Computed values

compound; space group; case; method; remark; result
ZnGa2SiAs4; I-42m; (101) surface, a half layer of Zn termination above As, from the bulk band edges; r2SCAN; -; electron affinity (EA) 3.64 eV
Sr2In2O5; C2/m; Sr on In's site, in the growth that favours it most; r²SCAN with HSE06 band edges; further charges may be stable; "charge-state 0 formation energy (E_F at the VB maximum) 0.99 eV; charge-state -1 formation energy (E_F at the VB maximum) 2.28 eV"